Computed values

* normal O site near the interface of an amorphous HfO₂ film on amorphous In₃GaZn₂O₈, 0.5 Å into the amorphous In3GaZn2O8 from interface 1, total charge +1, reaction: O-H → H on another O, sought towards the channel's middle: HSE06 + transition-state theory with a kT/h prefactor (remark: one path at one site in one model; not checked against measurements) log10 kr (s⁻¹, ZPE-corrected, T = 125 °C) 6.2, log10 kr (s⁻¹, ZPE-corrected, T = 400 °C) 9.1
* N dangling bond (backed by two Si) near the interface of Si₃N₄ on the polar faces of Al₀.₂₅Ga₀.₇₅N, 1.8 Å into the amorphous Si3N4 from interface 2, the N face, (000-1), of Al0.25Ga0.75N against Si3N4, total charge 0, reaction: among the atoms of N• + H2, a step that breaks N-H and N-H and forms N-Si, N-H and Si-H: RPBE + transition-state theory with a kT/h prefactor (remark: one path at one site in one model; a more direct path may be much lower; the products have a lower arrangement; not checked against measurements) log10 kr (s⁻¹, ZPE-corrected, T = 125 °C) 9.6, log10 kr (s⁻¹, ZPE-corrected, T = 400 °C) 11.2
* N dangling bond (backed by two Si) near the interface of nitrided SiO2 on Si0.75Ge0.25(110) strained to Si, 0.3 Å into the amorphous SiO2 from interface 2, total charge 0, reaction: N• + H2 → N-H + H: RPBE + transition-state theory with a kT/h prefactor (remark: one path at one site in one model; the released atom ends up bonded, not free; not checked against measurements) log10 kr (s⁻¹, ZPE-corrected, T = 125 °C) -5.6, log10 kr (s⁻¹, ZPE-corrected, T = 400 °C) 2.2
* an O vacancy near the interface of amorphous SiO2 on amorphous InGaZnO4, 5.9 Å into the amorphous SiO2 from interface 2, total charge 0, reaction: Si-Si + HF → Si-F + H-Si: RPBE + transition-state theory with a kT/h prefactor (remark: one path at one site in one model; may include a change elsewhere in the stack; not checked against measurements) log10 kr (s⁻¹, ZPE-corrected, T = 125 °C) -6.3, log10 kr (s⁻¹, ZPE-corrected, T = 400 °C) 1.8
* normal O site near the interface of an amorphous HfO₂ film on amorphous InGaZnO₄, 1.4 Å into the amorphous InGaZnO4 from interface 1, total charge +1, reaction: O-H → H on another O, sought towards the channel's middle: HSE06 + transition-state theory with a kT/h prefactor (remark: one path at one site in one model; the products have a lower arrangement; not checked against measurements) log10 kr (s⁻¹, ZPE-corrected, T = 125 °C) 10.8, log10 kr (s⁻¹, ZPE-corrected, T = 400 °C) 11.9
* Si dangling bond (three Si back bonds) near the interface of HfO₂/SiO₂/Si(001), 0.6 Å into the Si from interface 4, the lower (001) face of Si against SiO2, total charge 0, reaction: Si• + HF → Si-F + H: r²SCAN+rVV10 + transition-state theory with a kT/h prefactor (remark: one path at one site in one model; the released atom ends up bonded, not free; not checked against measurements) log10 kr (s⁻¹, ZPE-corrected, T = 125 °C) -3.7, log10 kr (s⁻¹, ZPE-corrected, T = 400 °C) 3.3
* a regular O atom near the interface of amorphous Al2O3 on β-Ga2O3(-201), 2.6 Å into the amorphous Al2O3 from interface 2, total charge +1, reaction: O-H → H on another O, sought towards the channel's middle: HISS + transition-state theory with a kT/h prefactor (remark: one path at one site in one model; the products have a lower arrangement; not checked against measurements) log10 kr (s⁻¹, ZPE-corrected, T = 125 °C) 4.0, log10 kr (s⁻¹, ZPE-corrected, T = 400 °C) 7.9
* near-interface Si dangling bond with three Si back-bonds at Si₂N₂O/Si(001), 1.0 Å into the Si from interface 2, total charge 0, reaction: Si• + H2 → Si-H + H: r²SCAN + transition-state theory with a kT/h prefactor (remark: one path at one site in one model; the released atom ends up bonded, not free; an end point may not be fully relaxed; the path dips below its end; the same calculation in HSE06 missed its lab check) log10 kr (s⁻¹, ZPE-corrected, T = 125 °C) 3.4, log10 kr (s⁻¹, ZPE-corrected, T = 400 °C) 7.5
* an N dangling bond (backed by two Si) near the interface of Si4O5N2 on Si(001), 4.6 Å into the amorphous Si4O5N2 from interface 2, total charge 0, reaction: N• + H2 → N-H + H: HISS + transition-state theory with a kT/h prefactor (remark: one path at one site in one model; not checked against measurements) log10 kr (s⁻¹, ZPE-corrected, T = 125 °C) 1.8, log10 kr (s⁻¹, ZPE-corrected, T = 400 °C) 6.6
* V_O defect in the interface region of a-ZrO₂ on a-SiO₂, 2.0 Å into the amorphous ZrO2 from interface 1, total charge +1, reaction: H in the O vacancy → the vacancy + H on a nearby anion: HISS + transition-state theory with a kT/h prefactor (remark: one path at one site in one model; the products have a lower arrangement; not checked against measurements) log10 kr (s⁻¹, ZPE-corrected, T = 125 °C) 7.8, log10 kr (s⁻¹, ZPE-corrected, T = 400 °C) 10.1
* N3≡Ga• dangling bond near the SiO₂/GaN polar-face interfaces, 0.7 Å into the GaN from interface 1, the Ga face, (0001), of GaN against SiO2, total charge 0, reaction: among the atoms of Ga• + HF, a step that breaks Ga-O, Ga-F, Ga-O and O-H and forms Ga-F and H-H: r²SCAN + transition-state theory with a kT/h prefactor (remark: one path at one site in one model; a more direct path may be much lower; may include a change elsewhere in the stack; more than one step, with one saddle converged; not checked against measurements) log10 kr (s⁻¹, ZPE-corrected, T = 125 °C) 3.9, log10 kr (s⁻¹, ZPE-corrected, T = 400 °C) 7.8
* an O vacancy near the interface of amorphous Al2O3 on bixbyite In2O3(001), 2.4 Å into the bixbyite In2O3 from interface 1, total charge 0, reaction: the O vacancy + H2 → 2 H on its cations: r²SCAN+rVV10 + transition-state theory with a kT/h prefactor (remark: one path at one site in one model; the products have a lower arrangement; not checked against measurements) log10 kr (s⁻¹, ZPE-corrected, T = 125 °C) -2.5, log10 kr (s⁻¹, ZPE-corrected, T = 400 °C) 4.1
* Ga dangling bond (two As and one O neighbours) near the interface of Al₂O₃ on Ga-terminated GaAs(001), 0.5 Å into the GaAs from interface 2, the lower cation-terminated (001) face of GaAs against Al2O3, total charge 0, reaction: Ga• + H2O → Ga-OH + H: r²SCAN + transition-state theory with a kT/h prefactor (remark: one path at one site in one model; the released atom ends up bonded, not free; the products have a lower arrangement; not checked against measurements) log10 kr (s⁻¹, ZPE-corrected, T = 125 °C) 7.3, log10 kr (s⁻¹, ZPE-corrected, T = 400 °C) 9.8
* near-interface Ge dangling bond with three Ge back-bonds at GeO₂/Ge(001), 1.5 Å into the Ge from interface 2, total charge 0, reaction: Ge-H → bare Ge + H in a nearby bond: HSE06 + transition-state theory with a kT/h prefactor (remark: one path at one site in one model; may include a change elsewhere in the stack; more than one step, with one saddle converged; the products have a lower arrangement; not checked against measurements) log10 kr (s⁻¹, ZPE-corrected, T = 125 °C) 6.5, log10 kr (s⁻¹, ZPE-corrected, T = 400 °C) 9.3
* Si dangling orbital (•Si≡Ge2Si) in the near-interface region of HfO₂/SiO₂ on (001)-oriented Si₀.₇₅Ge₀.₂₅ strained to the Si lattice, 0.6 Å into the Si0.75Ge0.25 from interface 4, the lower (001) face of Si0.75Ge0.25 against SiO2, total charge +1, reaction: Si-H → bare Si + H in a nearby bond: HSE06 + transition-state theory with a kT/h prefactor (remark: one path at one site in one model; this method missed its lab check) log10 kr (s⁻¹, ZPE-corrected, T = 125 °C) 4.5, log10 kr (s⁻¹, ZPE-corrected, T = 400 °C) 8.2
* near-interface Si dangling-bond defect backed by one N and two C at nitrided SiO₂ on 4H-SiC(11-20), 0.6 Å into the 4H-SiC from interface 1, total charge 0, reaction: Si-H → bare Si + H on a nearby anion: HISS + transition-state theory with a kT/h prefactor (remark: one path at one site in one model; the products have a lower arrangement; the same calculation in HSE06 missed its lab check) log10 kr (s⁻¹, ZPE-corrected, T = 125 °C) 3.9, log10 kr (s⁻¹, ZPE-corrected, T = 400 °C) 7.8
* normal O site near the interface of an amorphous Al₂O₃ film on amorphous In₃GaZn₂O₈, 2.3 Å into the amorphous In3GaZn2O8 from interface 1, total charge +1, reaction: O-H → H on another O, sought towards the channel's middle: HSE06 + transition-state theory with a kT/h prefactor (remark: one path at one site in one model; an end point may not be fully relaxed; not checked against measurements) log10 kr (s⁻¹, ZPE-corrected, T = 125 °C) 1.8, log10 kr (s⁻¹, ZPE-corrected, T = 400 °C) 6.6
* an O vacancy near the interface of amorphous Al2O3 on amorphous InGaZn4O7, 1.4 Å into the amorphous InGaZn4O7 from interface 2, total charge 0, reaction: the O vacancy + H2 → 2 H on its cations: RPBE + transition-state theory with a kT/h prefactor (remark: one path at one site in one model; not checked against measurements) log10 kr (s⁻¹, ZPE-corrected, T = 125 °C) -1.1, log10 kr (s⁻¹, ZPE-corrected, T = 400 °C) 4.8
* O_3≡Si• defect near the SiO₂/Si(001) interface (model 4), 3.3 Å into the amorphous SiO2 from interface 1, total charge 0, reaction: Si• + H2 → Si-H + H: r²SCAN+rVV10 + transition-state theory with a kT/h prefactor (remark: one path at one site in one model; the products have a lower arrangement; the same calculation in HSE06 missed its lab check) log10 kr (s⁻¹, ZPE-corrected, T = 125 °C) 10.9, log10 kr (s⁻¹, ZPE-corrected, T = 400 °C) 12.0
* nitrogen vacancy (V_N) in the vicinity of the Al₂O₃/Al₀.₂₅Ga₀.₇₅N(0001) interface, 1.5 Å into the Al0.25Ga0.75N from interface 1, the Ga face, (0001), of Al0.25Ga0.75N against Al2O3, total charge +1, reaction: the N vacancy + H2 → 2 H on its cations: HISS + transition-state theory with a kT/h prefactor (remark: one path at one site in one model; the H2 is bound to the site; not checked against measurements) log10 kr (s⁻¹, ZPE-corrected, T = 125 °C) -11.9, log10 kr (s⁻¹, ZPE-corrected, T = 400 °C) -1.6
* threefold-coordinated Ga with a dangling bond, bonded to two As and one O, near the interface of Al₂O₃ on the cation-terminated In₀.₅Ga₀.₅As(001) surface, 0.5 Å into the In0.5Ga0.5As from interface 2, the lower cation-terminated (001) face of In0.5Ga0.5As against Al2O3, total charge 0, reaction: Ga• + HCl → Ga-Cl + H: HISS + transition-state theory with a kT/h prefactor (remark: one path at one site in one model; the dangling bond's spin starts on another atom; the released atom ends up bonded, not free; the products have a lower arrangement; not checked against measurements) log10 kr (s⁻¹, ZPE-corrected, T = 125 °C) -3.3, log10 kr (s⁻¹, ZPE-corrected, T = 400 °C) 3.6
* SiO₂/Si₀.₅Ge₀.₅(001) interface with the Si₀.₅Ge₀.₅ strained to Si, Si dangling bond (backed by two Si and one Ge, a model of the Pb1 centre) near the interface, 1.0 Å into the Si0.5Ge0.5 from interface 1, total charge +1, reaction: Si-H + H on an anion → bare Si + H2: HSE06 + transition-state theory with a kT/h prefactor (remark: one path at one site in one model; the products have a lower arrangement; this method missed its lab check) log10 kr (s⁻¹, ZPE-corrected, T = 125 °C) 10.2, log10 kr (s⁻¹, ZPE-corrected, T = 400 °C) 11.6
* N dangling bond (backed by two Si) near the interface of Si₃N₄ on Si(001), 4.3 Å into the amorphous Si3N4 from interface 2, total charge 0, reaction: N• + H2 → N-H + H: HISS + transition-state theory with a kT/h prefactor (remark: one path at one site in one model; not checked against measurements) log10 kr (s⁻¹, ZPE-corrected, T = 125 °C) 3.9, log10 kr (s⁻¹, ZPE-corrected, T = 400 °C) 7.8
* O vacancy near the amorphous HfO₂/amorphous SiO₂ interface (model 2), 1.2 Å into the amorphous SiO2 from interface 1, total charge 0, reaction: Si-Si + a free H atom → Si• + H-Si, or a bridge of H: HISS + transition-state theory with a kT/h prefactor (remark: one path at one site in one model; not checked against measurements) log10 kr (s⁻¹, ZPE-corrected, T = 125 °C) 6.8, log10 kr (s⁻¹, ZPE-corrected, T = 400 °C) 9.5